[HSE06] wurtzite AlN (P63mc), Ge on N's site, in its lowest form at each charge (remark: not checked against measurements): E_f(strained) − E_f(unstrained) for q = -1 at EF = E_VBM, hydrostatic ΔV/V0 = -1.5% = 400 meV, E_f(strained) − E_f(unstrained) for q = -1 at EF = E_VBM, hydrostatic ΔV/V0 = +1.5% = -395 meV, change in defect formation energy at -2% biaxial strain in the (001) plane for charge state -1, with the Fermi level at the VBM = 983 meV, change in defect formation energy at +2% biaxial strain in the (001) plane for charge state -1, with the Fermi level at the VBM = -1016 meV, formation energy at -1% strain under [100] uniaxial stress relative to the unstrained crystal, charge state -1, energetically most favourable orientation, Fermi level at the valence band maximum = 178 meV, formation energy at +1% strain under [100] uniaxial stress relative to the unstrained crystal, charge state -1, energetically most favourable orientation, Fermi level at the valence band maximum = -186 meV